First-principles data

a-SiO2 slab with 4.1 surface OH per nm², (benzene)(1,3-cyclohexadiene)ruthenium adsorbed on a full inhibitor layer of bis(dimethylamino)dimethylsilane (bound by SiMe2(NMe2)2 + H* → SiC4H12N* + C2H7N; 2.1 per nm²), less one molecule per cell,, supercell area of 1.45 nm² by transition-state theory on optB88-vdW//r2SCAN+rVV10 (remark: not checked against measurements; one patch of a glass that a learned potential made; the reference layer relaxed to a lower form; the slab has a lower form; with estimated vibrations) → Arrhenius activation energy of molecular desorption (250 °C) 0.98 eV, log10 of the rate constant of molecular desorption in s⁻¹ (150 °C) 6.2, log10 of the rate constant of molecular desorption in s⁻¹ (250 °C) 8.5, log10 of the rate constant of molecular desorption in s⁻¹ (350 °C) 10.0
bare tungsten(110), Mo(CO)6 adsorbed on a full inhibitor layer of octylphosphonic acid (bound by OctPO3H2 → PC8H18O3* + ½ H2; 5.4 per nm²), supercell area of 1.48 nm² by transition-state theory on optB88-vdW//r2SCAN+rVV10 (remark: not checked against measurements; with estimated vibrations) → Arrhenius activation energy of molecular desorption (250 °C) 0.60 eV, log10 of the rate constant of molecular desorption in s⁻¹ (150 °C) 9.3, log10 of the rate constant of molecular desorption in s⁻¹ (250 °C) 10.7, log10 of the rate constant of molecular desorption in s⁻¹ (350 °C) 11.6